{"formula": "Rh3CuAl2", "sg": "P4/mmm, No. 123", "xc": "DFT-r2SCAN", "shear modulus [GPa]": 103, "Young's modulus [GPa]": 267}
{"formula": "Pd5Te6", "sg": "C2/m, No. 12", "xc": "r2SCAN+rVV10", "shear modulus [GPa]": 19, "Young's modulus [GPa]": 53}
{"formula": "MgNiSi2O6", "sg": "C2/c, No. 15", "xc": "r2SCAN+U", "shear modulus [GPa]": 83, "Young's modulus [GPa]": 206}
{"formula": "Cu5Au7", "sg": "C2/m, No. 12", "xc": "DFT-r2SCAN", "shear modulus [GPa]": 30, "Young's modulus [GPa]": 83}
{"formula": "CoAl4", "sg": "Cmmm, No. 65", "xc": "DFT-r2SCAN", "shear modulus [GPa]": 75, "Young's modulus [GPa]": 185}
{"formula": "Hf3GaC2", "sg": "P6_3/mmc, No. 194", "xc": "DFT-r2SCAN", "shear modulus [GPa]": 130, "Young's modulus [GPa]": 310}
{"formula": "ScCoB4", "sg": "Pbam, No. 55", "xc": "DFT-r2SCAN", "shear modulus [GPa]": 186, "Young's modulus [GPa]": 441}
{"formula": "SrAlSnH", "sg": "P3m1, No. 156", "xc": "r2SCAN+rVV10", "shear modulus [GPa]": 36, "Young's modulus [GPa]": 85}
{"formula": "Ca2SnN2", "sg": "P4_2/mbc, No. 135", "xc": "DFT-r2SCAN", "shear modulus [GPa]": 57, "Young's modulus [GPa]": 139}
{"formula": "NdSb3Se6", "sg": "P21/m", "xc": "r2SCAN+rVV10", "shear modulus [GPa]": 13, "Young's modulus [GPa]": 35}
{"formula": "SrV2O5", "sg": "Pmmn, No. 59", "xc": "DFT-r2SCAN", "shear modulus [GPa]": 46, "Young's modulus [GPa]": 113}
{"formula": "MnFe3O5", "sg": "Cmcm, No. 63", "xc": "r2SCAN+U+rVV10", "shear modulus [GPa]": 67, "Young's modulus [GPa]": 179}
{"formula": "V", "sg": "Im-3m", "case": "no spin", "xc": "DFT-r2SCAN", "shear modulus [GPa]": 29.3, "Young's modulus [GPa]": 83.6, "observed": "V (A2, Im-3m): shear modulus 46.7 GPa; V (Im-3m): Young's modulus 130 GPa (293 K)"}
{"formula": "HgIBr", "sg": "Cmc21", "xc": "r2SCAN+rVV10", "shear modulus [GPa]": 6, "Young's modulus [GPa]": 14}
{"formula": "Ti2NbAlB8", "sg": "P6/mmm, No. 191", "xc": "DFT-r2SCAN", "shear modulus [GPa]": 193, "Young's modulus [GPa]": 459}
{"formula": "LiIrO4", "sg": "P2_1/c, No. 14", "xc": "DFT-r2SCAN", "shear modulus [GPa]": 58, "Young's modulus [GPa]": 143}